Calculated properties

| formula | case | functional | remark | effective Hubbard correlation energy U of the defect at charge +3 [eV] |
|---|---|---|---|---|
| Si on C's site near the interface of nitrided SiO2 on the polar faces of 4H-SiC | 0.7 Å into the 4H-SiC from interface 1, the Si face, (0001), of 4H-SiC against nitrided SiO2, at a site bonded to 4 Si | r²SCAN | one site in one model; includes a wider rearrangement of the stack; its rebonding leaves an atom further out short of a bond; not converged with the cell's size; the same calculation in HSE06 missed its lab check | -1.12 |